{"compound": "MgZr2Au", "space_group": "P4mm", "method": "DFT (r2SCAN)", "⟨q_Bader⟩(Mg) [e]": 1.21, "⟨q_Bader⟩(Au) [e]": -1.81}
{"compound": "hexagonal BaMg₃Ag", "space_group": "P6₃/mmc", "method": "DFT (r2SCAN)", "⟨q_Bader⟩(Ba) [e]": 0.92, "⟨q_Bader⟩(Mg) [e]": 0.48, "⟨q_Bader⟩(Ag) [e]": -2.36}
{"compound": "Be(NH3)4Cl2", "space_group": "Pna21", "method": "r²SCAN+rVV10", "⟨q_Bader⟩(Be) [e]": 1.73, "⟨q_Bader⟩(N) [e]": -1.34, "⟨q_Bader⟩(H) [e]": 0.43, "⟨q_Bader⟩(Cl) [e]": -0.79}
{"compound": "tetragonal ZrFe₄Ge₆", "space_group": "I-42m", "method": "DFT (r2SCAN)", "⟨q_Bader⟩(Zr) [e]": 1.65, "⟨q_Bader⟩(Fe) [e]": -0.22, "⟨q_Bader⟩(Ge) [e]": -0.13}
{"compound": "SrCu2Zn2", "space_group": "I4/mmm", "method": "DFT (r2SCAN)", "⟨q_Bader⟩(Sr) [e]": 1.37, "⟨q_Bader⟩(Cu) [e]": -0.58, "⟨q_Bader⟩(Zn) [e]": -0.11}
{"compound": "rhombohedral Y₃Se", "space_group": "R-3m", "method": "r²SCAN+rVV10", "⟨q_Bader⟩(Se) [e]": -1.56}
{"compound": "C12H17Cl2N2O3Re", "space_group": "P1", "method": "r²SCAN+rVV10", "⟨q_Bader⟩(N) [e]": -1.21, "⟨q_Bader⟩(H) [e]": 0.08, "⟨q_Bader⟩(Re) [e]": 2.23, "⟨q_Bader⟩(C) [e]": 0.27, "⟨q_Bader⟩(O) [e]": -1.08, "⟨q_Bader⟩(Cl) [e]": -0.59}
{"compound": "hexagonal Ba₃NiRu₂O₉", "space_group": "P6₃/mmc", "method": "r²SCAN+U", "⟨q_Bader⟩(Ba) [e]": 1.62, "⟨q_Bader⟩(Ni) [e]": 1.41, "⟨q_Bader⟩(Ru) [e]": 2.01, "⟨q_Bader⟩(O) [e]": -1.14}
{"compound": "orthorhombic SrPt₂Au₁₀", "space_group": "Fmmm", "method": "DFT (r2SCAN)", "⟨q_Bader⟩(Sr) [e]": 1.52, "⟨q_Bader⟩(Pt) [e]": -0.20, "⟨q_Bader⟩(Au) [e]": -0.11}
{"compound": "tetragonal La₂Pt₄P₃", "space_group": "I-4m2", "method": "DFT (r2SCAN)", "⟨q_Bader⟩(La) [e]": 1.70, "⟨q_Bader⟩(Pt) [e]": -0.61, "⟨q_Bader⟩(P) [e]": -0.31}
{"compound": "rhombohedral Sc₈P₃Te₃Se", "space_group": "R-3m", "method": "DFT (r2SCAN)", "⟨q_Bader⟩(Sc) [e]": 1.51, "⟨q_Bader⟩(P) [e]": -2.13, "⟨q_Bader⟩(Te) [e]": -1.40, "⟨q_Bader⟩(Se) [e]": -1.49}
{"compound": "ScZrZn4", "space_group": "F-43m", "method": "DFT (r2SCAN)", "⟨q_Bader⟩(Sc) [e]": 1.38, "⟨q_Bader⟩(Zr) [e]": 1.07, "⟨q_Bader⟩(Zn) [e]": -0.61}
{"compound": "tetragonal Cs₃Ca₂I₂Cl₅", "space_group": "I4/mmm", "method": "r²SCAN+rVV10", "⟨q_Bader⟩(Cs) [e]": 0.85, "⟨q_Bader⟩(Ca) [e]": 1.58, "⟨q_Bader⟩(I) [e]": -0.78, "⟨q_Bader⟩(Cl) [e]": -0.83}
{"compound": "cubic HfRhIrSn", "space_group": "F-43m", "method": "DFT (r2SCAN)", "⟨q_Bader⟩(Hf) [e]": 1.79, "⟨q_Bader⟩(Rh) [e]": -0.85, "⟨q_Bader⟩(Ir) [e]": -1.51, "⟨q_Bader⟩(Sn) [e]": 0.58}
{"compound": "orthorhombic Fr₅AuH₄", "space_group": "Immm", "method": "r²SCAN+rVV10", "⟨q_Bader⟩(Fr) [e]": 0.76, "⟨q_Bader⟩(Au) [e]": -0.80, "⟨q_Bader⟩(H) [e]": -0.76}
{"compound": "orthorhombic Ti₂PdAl", "space_group": "Cmmm", "method": "DFT (r2SCAN)", "⟨q_Bader⟩(Ti) [e]": 1.04, "⟨q_Bader⟩(Pd) [e]": -1.67, "⟨q_Bader⟩(Al) [e]": -0.41}